DFT results

| Compound | Space group | Case | Functional | Result |
|---|---|---|---|---|
| Mg3HgSb8 | C222, No. 21 | - | r2SCAN+rVV10 | bulk modulus K 34 GPa |
| KTaO2 | P63/mmc, No. 194 | (0001) surface plane | r²SCAN | E_surf 0.40 J/m2 |
| Zr7TaN8 | Fm-3m | - | r²SCAN | bulk modulus K 274 GPa |
| CsTe2O6 | R-3m | - | r²SCAN | shear modulus 75 GPa; Young's modulus of elasticity 186 GPa |